First-principles data

* amorphous SiO2 with 4.1 OH per nm², Mo(C6H6)2 adsorbed on a full inhibitor layer of acetic acid (bound by AcOH + OH* → C2H3O2* + H2O; 3.4 per nm²), less one molecule per cell,, 1.45 nm² cell, gas at 10 Pa: transition-state theory on optB88-vdW//r²SCAN+rVV10 (remark: not checked against measurements; a structure isn't fully relaxed; one patch of a glass that a learned potential made; the slab has a lower form; with estimated vibrations) base-10 logarithm of the equilibrium fractional coverage of the intact adsorbate at 250 °C, without reactions -5.8